DFT results

[DFT (LDA)] cubic Rh3 Ru1 in Pm-3m, No. 221: near-Fermi-level density of states (DOS, window half-width ≈ 0.2 eV) = 1.209 states/eV per atom, avg. Fermi velocity vF = 5.141 10⁵ m/s
[DFT-PBEsol] orthorhombic Mn1 Ni4 Pt1 in Cmmm, No. 65, -0.75% uniaxial strain along [100]: near-Fermi-level density of states (DOS, window half-width ≈ 0.2 eV) = 1.034 states/eV per atom, spin polarization near the Fermi level = -31.93 %, largest on-site spin moment = 3.260 μ_B, energy relative to the unstrained structure = 0.377 meV/atom, uniaxial stress σ (positive in tension) = -1.374 GPa